Compound & System & Method & Remark & Result \\
\hline
α-cristobalite SiO2(101) with 4.9 single silanols per nm² & reaction O-AlMeCl* + NH2 → O-AlCl(CH2)* + NH3 (hydrogen abstraction by a radical; following O-H* + AlMe2Cl → O-AlMeCl* + CH4; the grafted Al is bonded to one O and one OH of the surface), 1.63 nm² cell & r²SCAN+rVV10 & - & highest occupied level of the slab (after the step, with any gaseous product gone, relative to vacuum) -6.11 eV; lowest unoccupied level of the slab (after the step, with any gaseous product gone, relative to vacuum) -2.96 eV; change in the cell's outward dipole (after the step, with any gaseous product gone, from the surface before the step) 0.02 e Å \\
(111) surface of germanium with every outermost atom terminated by a single hydrogen atom & etch step (*Ge)GeBr3 + HCl(g) → *GeH + GeBr3Cl(g) (HCl breaking the last Ge-Ge back bond), 1.25 nm² surface cell & r²SCAN+rVV10 & its k-points omit Γ, so the gap may be too wide & highest occupied level of the slab (before the step, relative to vacuum) -5.28 eV; lowest unoccupied level of the slab (before the step, relative to vacuum) -3.79 eV; highest occupied level of the slab (after the step, with any gaseous product gone, relative to vacuum) -4.69 eV \\